## Ca$_2$BaF [Fd-3m]
r2SCAN+rVV10 results
n(Ba 5p) per atom summed over filled states: 6.0
occupied Ba 5p band center relative to the Fermi level: -14.39 eV
n(F 2p) per atom summed over filled states: 5.8
occupied F 2p band center relative to the Fermi level: -8.35 eV